{"compound": "(001) MnAs surface", "space_group": "No. 62", "system": "6.0 Å film", "method": "PBEsol", "DOS near E_F (about ±0.2 eV) [states/eV per atom]": 0.774, "electron spin polarization in an energy window around E_F [%]": -30.49, "maximum local spin moment [Bohr magnetons]": 2.746}
{"compound": "Au", "space_group": "Fm-3m", "system": "(001) surface, 6.1 Å film", "method": "PBE+SOC", "DOS near E_F (about ±0.2 eV) [states/eV per atom]": 0.326}
{"compound": "(11-20) TiWN surface", "space_group": "No. 156", "system": "7.5 Å film", "method": "PBE", "DOS near E_F (about ±0.2 eV) [states/eV per atom]": 0.684}
{"compound": "Fe3Sn", "system": "slab model of the (0001) surface, about 8 Å thick", "method": "PBEsol", "DOS near E_F (about ±0.2 eV) [states/eV per atom]": 0.747, "electron spin polarization in an energy window around E_F [%]": -29.53, "maximum local spin moment [Bohr magnetons]": 2.368}
{"compound": "(0001) α-Co surface", "space_group": "No. 194", "system": "7.9 Å film", "method": "PBEsol", "DOS near E_F (about ±0.2 eV) [states/eV per atom]": 0.820, "electron spin polarization in an energy window around E_F [%]": -62.88, "maximum local spin moment [Bohr magnetons]": 1.690}
{"compound": "(001) rock-salt NiH surface", "system": "5.6 Å film", "method": "PBE", "remark": "doubtful", "DOS near E_F (about ±0.2 eV) [states/eV per atom]": 0.629}
{"compound": "(100) TiAsTe surface", "space_group": "No. 71", "system": "3.5 Å film", "method": "PBEsol", "remark": "doubtful", "DOS near E_F (about ±0.2 eV) [states/eV per atom]": 0.324}
{"compound": "(0001) hexagonal close-packed Ni surface", "system": "22.1 Å film", "method": "LDA", "DOS near E_F (about ±0.2 eV) [states/eV per atom]": 2.042, "electron spin polarization in an energy window around E_F [%]": -82.50, "maximum local spin moment [Bohr magnetons]": 0.640}
{"compound": "Ti2AuCu", "space_group": "P4mm", "system": "(110) surface, 9.0 Å film", "method": "PBE", "DOS near E_F (about ±0.2 eV) [states/eV per atom]": 0.837}
{"compound": "WIrO4", "space_group": "P21/c", "system": "(001) surface, 10.4 Å film", "method": "PBEsol", "remark": "doubtful", "DOS near E_F (about ±0.2 eV) [states/eV per atom]": 0.284}
{"compound": "(100) NaZnSb surface", "space_group": "No. 129", "system": "6.6 Å film", "method": "PBEsol", "DOS near E_F (about ±0.2 eV) [states/eV per atom]": 0.135}
{"compound": "(10-10) ZnNiTe2 surface", "space_group": "No. 164", "system": "7.3 Å film", "method": "PBE", "DOS near E_F (about ±0.2 eV) [states/eV per atom]": 0.477}
{"compound": "(010) ordered Ni2Ge0.5Si0.5 surface", "space_group": "No. 31", "system": "15.0 Å film", "method": "BLYP", "DOS near E_F (about ±0.2 eV) [states/eV per atom]": 0.571}
{"compound": "W3Mo2", "space_group": "Fmmm", "method": "PBEsol", "DOS near E_F (about ±0.2 eV) [states/eV per atom]": 0.539}
{"compound": "ThB6", "space_group": "No. 221", "method": "r2SCAN", "DOS near E_F (about ±0.2 eV) [states/eV per atom]": 0.217}
{"compound": "(001) Ru2Si surface", "space_group": "No. 62", "system": "14.8 Å film", "method": "PBE", "DOS near E_F (about ±0.2 eV) [states/eV per atom]": 0.830}
{"compound": "(001) η-AuSn4 surface", "space_group": "No. 68", "system": "6.5 Å film", "method": "PBEsol", "remark": "doubtful", "DOS near E_F (about ±0.2 eV) [states/eV per atom]": 0.556}
{"compound": "(101) tetragonal Zr2Fe surface", "system": "8.3 Å film", "method": "PBEsol", "DOS near E_F (about ±0.2 eV) [states/eV per atom]": 1.269}
{"compound": "ordered YCI0.5Br0.5", "space_group": "No. 8", "system": "freestanding sheet, 2 layers", "method": "LDA", "DOS near E_F (about ±0.2 eV) [states/eV per atom]": 0.280}
{"compound": "Pt3Zn", "system": "slab model of the (111) surface, about 9 Å thick, with Li for the outermost Zn", "method": "WC", "DOS near E_F (about ±0.2 eV) [states/eV per atom]": 0.955}
{"compound": "(100) ordered NiGe0.5Si0.5 surface", "space_group": "No. 4", "system": "14.0 Å film", "method": "revPBE", "DOS near E_F (about ±0.2 eV) [states/eV per atom]": 0.429}
{"compound": "(001) HfMo2Si6 surface", "space_group": "No. 21", "system": "19.5 Å film", "method": "r2SCAN", "DOS near E_F (about ±0.2 eV) [states/eV per atom]": 0.332}
{"compound": "(110) WGe2 surface", "space_group": "No. 139", "system": "9.4 Å film", "method": "PBE", "DOS near E_F (about ±0.2 eV) [states/eV per atom]": 0.643}
{"compound": "GeCSi6", "space_group": "No. 8", "method": "PBEsol", "DOS near E_F (about ±0.2 eV) [states/eV per atom]": 0.039}